First-principles data

GGA-PBEsol predicts that a S-on-Cl substitution in a sheet of YCl (dopant: S, 25%) (remark: doubtful) has a work function of 3.91 eV.